Simulation summary

dielectric-dependent PBE0 predicts that amorphous B0.6Ga0.4O1.5 on InAs (remark: a learned potential made the glass; this method failed its lab check) has a calculated insulator bandgap Eg of 7.348 eV.